Calculated properties

r2SCAN+rVV10 gives I4/mcm Mo5Si3(100) on a R-3 NiTiO3(10-11) substrate (remark: this method failed a lab check: work of separation) a W_sep of 3.04 J m⁻².

r2SCAN+rVV10 predicts that Im-3m Nb(110) on a C2/m AlNbO4(001) substrate (remark: this method failed a lab check: work of separation) has a W_sep of 1.77 J m⁻².